First-principles data

crystal  space group  case  experimental value  functional  calculated smallest direct gap [eV]
Sn₂Ge₃SiN₈  C2/m  +0.8% [100] uniaxial strain  -  HSE06@PBE  2.131
CdI2-type SnSe₂  -  -  smallest direct gap 1.97 eV (CdI2 type, single crystal, 77 K, allowed direct transitions, optical absorption edge)  HSE06@PBE  1.460
ordered Ge₀.₈₇₅Si₀.₁₂₅  Cmm2  +1% biaxial strain parallel to (001)  -  MS2  0.245
SnSiO4  P321  -  -  PBE0  4.929
W3MoO12  Pmm2  -  -  WC  0.191
cubic BaTiO₃  Pm3̄m  +0.5% [110] uniaxial strain  unstrained BaTiO3 (Pm-3m): band gap 3.41 eV (thermal gap from high-temperature equilibrium conductivity (above 600 C), conductivity minimum vs PO2)  DFT-PBEsol  1.859
tetragonal PbTiO₃  -  (100)-plane biaxial strain: +2.4%, cell clamped out of plane  -  GW (G0W0 from LDA)  4.298
Hf3Si3N8  R3  -  -  PBE0@PBE  4.772